{"compound": "Cl3LiV", "space_group": "R3c", "method": "r2SCAN+U", "energy above competing phases [meV/atom]": 30}
{"compound": "RbFeO2 (rubidium ferrite)", "space_group": "Pna21", "method": "r2SCAN+U", "energy above competing phases [meV/atom]": 7}
{"compound": "BeH6Li2V", "space_group": "P-1", "method": "r2SCAN", "energy above competing phases [meV/atom]": 30}
{"compound": "BrC3Ta3Ti2", "space_group": "P-3m1", "method": "r2SCAN", "energy above competing phases [meV/atom]": 38, "cohesive energy [eV/atom]": 7.28, "states at Fermi level [per eV per atom]": 0.29}